DFT results

Crystal, Symmetry, System, Theory, Remark, "Vacancy–solute binding energy, positive for attraction [eV]"
AlRu, "Pm-3m, no. 221", "potassium diffusion by exchange with a vacancy, on Al's site, paired with a vacancy of Al", PBEsol on r²SCAN geometries, not checked against measurements; a structure wasn't relaxed in its final electronic state; the vacancy wasn't relaxed in its final electronic state; in the lowest pair an atom of Ru has filled the Al vacancy and left its own site empty, 1.48
Ti, "P6_3/mmc, no. 194", "nickel diffusion by exchange with a vacancy, on Ti's site, paired with a vacancy of Ti", RPBE on r²SCAN geometries, not checked against measurements, 0.07
HfN, Fm-3m, "Sb migration by the vacancy mechanism, on N's site, paired with a vacancy of N", r²SCAN, not checked against measurements, 0.40
Al3Ru2, "I4/mmm, no. 139", "cobalt diffusion by exchange with a vacancy, on Ru's site, paired with a vacancy of Ru", optB86b-vdW on r²SCAN geometries, not checked against measurements, 0.11
TaB2, "P6/mmm, no. 191", "magnesium diffusion by exchange with a vacancy, on Ta's site, paired with a vacancy of Ta", r²SCAN, not checked against measurements; the ideal crystal is unstable in this method; a structure wasn't relaxed in its final electronic state, 0.02
RhSi, "Pnma, no. 62", "calcium diffusion by exchange with a vacancy, on Si's site, paired with a vacancy of Si, axes b < a < c", PBEsol on r²SCAN geometries, not checked against measurements; the host rearranges differently round the pair and the lone vacancy, 1.18
AlIr, "Pm-3m, no. 221", "bismuth diffusion by exchange with a vacancy, on Al's site, paired with a vacancy of Al", PBEsol on r²SCAN geometries, not checked against measurements, 0.66
MoSi2, "I4/mmm, no. 139", "iridium diffusion by exchange with a vacancy, on Mo's site, paired with a vacancy of Mo", optB86b-vdW on r²SCAN geometries, not checked against measurements; may not be converged with the cell's size, 0.31
WSi2, "I4/mmm, no. 139", "palladium diffusion by exchange with a vacancy, on W's site, paired with a vacancy of W", PBEsol on r²SCAN geometries, not checked against measurements; may not be converged with the cell's size, 0.33
W2C, P-31m, "Mg migration by the vacancy mechanism, on W's site, paired with a vacancy of W", optB86b-vdW on r²SCAN geometries, not checked against measurements, 0.06
TiSi, "Pnma, no. 62", "cadmium diffusion by exchange with a vacancy, on Si's site, paired with a vacancy of Si, axes b < c < a", PBEsol on r²SCAN geometries, not checked against measurements, 0.14
Ta2C, "P-3m1, no. 164", "calcium diffusion by exchange with a vacancy, on Ta's site, paired with a vacancy of Ta", r²SCAN, not checked against measurements, 1.45
ZrN, "Fm-3m, no. 225", "iron diffusion by exchange with a vacancy, on Zr's site, paired with a vacancy of Zr", PBEsol on r²SCAN geometries, not checked against measurements, 0.06
IrO2, "P4_2/mnm, no. 136", "manganese diffusion by exchange with a vacancy, on Ir's site, paired with a vacancy of Ir", optB86b-vdW on r²SCAN geometries, not checked against measurements, 0.08
NbN, "P-6m2, no. 187", "potassium diffusion by exchange with a vacancy, on Nb's site, paired with a vacancy of Nb", PBEsol on r²SCAN geometries, not checked against measurements; a structure wasn't relaxed in its final electronic state, 0.75
Ti3SiC2, "P6_3/mmc, no. 194", "tin diffusion by exchange with a vacancy, on Si's site, paired with a vacancy of Si", optB86b-vdW on r²SCAN geometries, not checked against measurements, 0.02